RPBE//rev-vdW-DF2 gives adsorbed AlH2(Me-amd) on the mixed Al/Ir-terminated IrAl(110) surface (Me-amd: N,N'-dimethylacetamidinate) (remark: the same calculation in rev-vdW-DF2 missed its lab check on binding energies; a bond is so stretched that an adsorbate may be little more than its pieces) a harmonic free energy of adsorption at 10 Pa (200 °C) of -1.71 eV, a harmonic free energy of adsorption at 10 Pa (300 °C) of -1.44 eV and a harmonic free energy of adsorption at 10 Pa (400 °C) of -1.17 eV.

B3LYP-D4/C-PCM predicts that the third transition state in the aqueous cleavage of the Si-O bond of SiH-O at a corner of the cage Si4O6, whose other corners bear H (a cluster model of hydrogen silsesquioxane) by OH⁻ (3 further explicit waters, etchant at 1 mol/L, associative path; at this point: Si-O breaks) has a Si-O distance (bond to the leaving group) of 2.186 Å and a magnitude of the imaginary frequency of 158 cm-1.

r2SCAN+rVV10 predicts that the band of the torsion of OH bonded to Si (the higher in wavenumber of 2 such; one mode per cell) at the reacting site after the step O-Hf(C5H5)(NMe2)2* → O-HfH(C5H5)(NMe2)* + MeN=CH2 (earlier: HfCp(NMe2)3 binds at O-H and loses NMe2 as HNMe2) on hydroxylated (101) face of α-cristobalite SiO2 with 4.9 OH nm⁻² present as single silanols (computational cell 1.6 nm² in area) (remark: not checked against measurements; the product may have lower forms; less sure, as it couples to atoms that were held) has an infrared intensity (per cell, field normal to the surface) of 3.2 km/mol.

PBE0-D3(BJ)/SMD//B3LYP-D4 predicts that HF2⁻-induced splitting of Hf(OH)3-OHf(OH)3 (HfO2 model cluster) at its Hf–O bond under aqueous conditions (3 added explicit waters, c(etchant) = 1 mol/L, via initial addition of the new group to the metal) (remark: this method missed its lab check; includes the metal's uptake of water; the metal may hold too few waters; forms with a further bridge, which can be much lower, were left out) has a Gibbs energy of the reactant complex relative to the separated reactants (25 °C) of -42.4 kJ/mol, a Gibbs energy of the first transition state relative to the separated reactants (Hf-F forms, 25 °C) of -30.3 kJ/mol, a Gibbs energy of the first intermediate relative to the separated reactants (with the bond whole and a new group other than water on the metal, 25 °C) of -94.7 kJ/mol, a Gibbs energy of the second transition state relative to the separated reactants (2 H transfers, 25 °C) of -57.4 kJ/mol, a Gibbs energy of the second intermediate relative to the separated reactants (with the bond whole and a new group other than water on the metal, 25 °C) of -94.8 kJ/mol and a Gibbs energy of the third transition state relative to the separated reactants (Hf-F forms, 25 °C) of -60.5 kJ/mol.

DFT-PBEsol predicts that interstitial carbon at the asymmetric Σ27 grain boundary (1 -4 1)/(-11 -4 5) in body-centred cubic tungsten (35.4° misorientation) (site no. 41 of 77 in order of increasing energy from a machine-learning potential, 0.78 solutes per nm²) (remark: not checked against measurements) has a segregation energy from its most stable site in bulk W (negative if bound) of -0.99 eV.

rev-vdW-DF2//r2SCAN+rVV10 predicts that the reaction GeCl2(g) + H* → GeHCl2* (insertion in a surface bond) at a surface Ge atom next to Si on H-covered Si(001)-2×1 (2.36 nm² cell) (remark: not checked against measurements) has an activation barrier (from the adsorbed state) of 1.19 eV, a transition-state energy (relative to the separated reactants) of 0.57 eV, a reverse barrier of 1.46 eV and an overall barrier (largest rise from any state to a later one) of 1.19 eV.

r2SCAN + Boltzmann transport with a constant mean free path predicts that GeP3 (space group R-3m) (r2SCAN structure) (remark: this method missed its lab check) has an ordinary weak-field Hall coefficient at 295 K (negative if electron-like) (field along a) of -2.19 ×10⁻¹⁰ m³/C, an ordinary weak-field Hall coefficient at 295 K (negative if electron-like) (field along c) of -2.29 ×10⁻¹⁰ m³/C and an ordinary weak-field Hall coefficient at 295 K (negative if electron-like) (averaged over directions) of -2.22 ×10⁻¹⁰ m³/C.

rev-vdW-DF2 predicts that the decomposition of surface-bound CHOH to surface-bound CH and OH on silicon-terminated tetragonal WSi2(112) (remark: this method missed its lab check; the surface itself rearranges) has an activation barrier from the adsorbed reactant of 0.53 eV.